Simulation summary

According to rVV10, Ru2HfGe2 (No. 139) has a calculated band gap of 0.00 eV. According to r²SCAN, Ca2Zn5Al2 (No. 123) (using the Ca2Ag5Al2 cell parameters) has a mean distance to the nearest neighbour of 2.751 Å and a mean distance from the Zn site to its first shell of neighbours of 2.898 Å. At the BEEF-vdW level, In6NP4As (No. 156) (remark: without LO-TO splitting) shows a highest zone-center phonon of 461 cm⁻¹. At the HSE06 level, GdPdSn (P-62m) shows a formation energy of -1.05 eV per atom. At the r²SCAN level, Ge2HfZrO6 (No. 6) shows a formation energy of -2.70 eV per atom. According to revTPSS, AlB2N3 (No. 12) has an electron effective mass of 0.47 electron masses. According to HSE06+D3, LiTlO (No. 59) has a volume of 16.4 Å³ per atom. At the PBEsol level, wolframite InTaO4 (No. 13) ((010) in-plane biaxial strain of +2%, no out-of-plane cell relaxation) shows a median energy of the optical transitions of 6.802 eV, an energy relative to the unstrained cell of 11.57 meV/atom and a mean in-plane stress, positive in tension of 7.812 GPa. According to PBEsol, Rb2InBiI6 (R3) has an elastic Debye temperature of 89.56 K. At the HSE12 level, UWN4 (No. 123) shows a volume of 10.6 Å³ per atom. According to PBEsol, TiVGe4 (No. 22) (biaxially strained by +0.8% in the (001) plane) has a density of states within about 0.2 eV of the Fermi level of 0.458 states/eV per atom, an energy relative to the unstrained cell of 1.413 meV/atom and a mean in-plane stress, positive in tension of 1.978 GPa. At the PET-OMat-S (machine-learned potential) level, BeMg4S5 (R3m) shows a formation energy of -1.28 eV per atom.